Q: What does r²SCAN on r²SCAN+rVV10 geometries give for the reaction Si-CH3 + HCl → Si-Cl + CH4 of one molecule with one Si-CH3 bond in amorphous Si40C44H60 (SiC:H, [H] = 42 at.%) (at one 1.89 Å bond picked as typical, with the attacked Si bonded to 3 C and 1 Si, and the leaving C to 3 H and 1 Si at angles of 107°, 107° and 119° to the bond) (remark: the same calculation in r2SCAN+rVV10 missed its lab check on reaction energies; the glass is a bond-switching model)?
A: The reaction energy (from the free gas and the empty glass, with the by-product removed to the gas, negative if favourable) is -1.30 eV.

Q: What does r²SCAN+rVV10//rev-vdW-DF2 give for AlH(CH3)2* dissociation to AlH(CH3)* and CH3* on Al–Sc-terminated Al3Sc(111) with an adlayer of 16.4 Al atoms nm⁻² (1.16 nm² surface supercell) (remark: this method puts whole depositions too far uphill; the surface itself rearranges; the layer rearranges into a lower form than its reference; an adsorbed state may be short-lived)?
A: The reaction energy (each species adsorbed separately) is 0.24 eV.